First-principles data

CdAs2 (I4_122, no. 98), +3% biaxial strain in (001), no Poisson relaxation / PW91 / lowest q = 0 optical phonon frequency ν_opt (minus sign if imaginary) 50.08 1/cm
K4LiGaF8 (C2/m) / GGA-PBE / calculated band gap 4.71 eV